Simulation summary

At the GGA-PBEsol level, cubic BaMgTa2O6 (space group Fm-3m) (wavelength: 633, thickness: 200) shows a minimum plasma energy over polarizations of 5.07 eV, a principal plasma energy ratio ħω_p,mid/ħω_p,max of 1, a photon-energy span of the optically clear window above the lowest-lying plasmon mode of 2.18 eV, a reflectivity at 633 nm of 85 %, a quasi-static Q_LSPR (−ε1/ε2) at 633 nm of 5.32 and a CIELAB L* of 78. At the r2SCAN+rVV10 level, SrIn2Cl4 (space group I-42d) (remark: without LO-TO splitting) shows a highest-frequency Γ mode without LO–TO splitting of 194 cm^-1. According to r²SCAN, half-Heusler ScPtSn has a magnetic moment per atom of 0.00 μ_B/atom. At the r2SCAN+rVV10 level, BaP2 (space group P21/c) shows a magnetic moment per atom of 0.00 μ_B/atom. At the r2SCAN+U level, perovskite potassium nickel trifluoride shows a lowest Γ-point optical phonon frequency across both magnetic orders of 139 cm^-1 and a zone-center phonon frequency shift due to spin-phonon coupling of 15 cm^-1. According to r²SCAN, Rb2BaTa2O7 (space group I4/mmm) has an ε(0) of 49.2. According to GGA-PBEsol, cubic PrPd2Bi (space group Fm-3m) has a volume per atom of 21.2 Å^3/atom. At the r²SCAN level, RbCd2As2H (space group I4mm) shows a ρ_calc of 5.08 g/cm³. At the r²SCAN level, tetragonal Y2Mg2In (space group I4/mmm) shows a ρ_calc of 4.33 g/cm³, a ΔE vs. competing phases of 62 meV per atom, a cohesive energy per atom of 3.11 eV/atom and a DOS at EF of 0.57 per eV per atom. According to r²SCAN, monoclinic sodium orthoantimonate (space group P2/c) has a formation energy from the elements of -1.83 eV/atom. When Na3SbO4 (phase not stated) is measured, the formation enthalpy is -352 kcal/mol (298 K). At the vdW-DF3-opt2 level, RbIrSi (space group P4/nmm) shows a formation energy from the elements of -0.38 eV/atom. According to r²SCAN, Ti2CCl2 (space group P-3m1) has a magnetic moment per atom of 0.00 μ_B/atom. According to r2SCAN+rVV10, Li2Mg2O(O2)2 (space group P-3m1) has a volume per atom of 9.2 Å^3/atom. At the r²SCAN level, CaGe2S2 (space group P-3m1) shows a volume per atom of 24.4 Å^3/atom. According to a learned potential, on a structure that the potential relaxed and DFT didn't, tetragonal BaGa4B5 (space group P4/mmm) has a volume of the MLFF-optimized structure without DFT optimization of 14.26 Å^3/atom, a MLIP formation energy (MLIP-relaxed structure, no DFT relaxation) of -0.294 eV/atom and a ML-potential decomposition energy (negative if stable, structure relaxed by the potential and not by DFT) of 32 meV per atom. According to HSE, K4TiOS3 (space group R3m) has a magnetic moment per atom of 0.00 μ_B/atom.